Computed values

r²SCAN+rVV10 with HSE06 band edges run on MoTeS on WSTe (remark: unreliable, as it has next to no gap) finished: conduction band offset of MoTeS with respect to WSTe = -1.31 eV
r²SCAN+rVV10 with HSE06 band edges run on Pbca PdSe2(001) on Fd-3m Ge(100) finished: valence band offset of PdSe2 with respect to Ge = -0.529 eV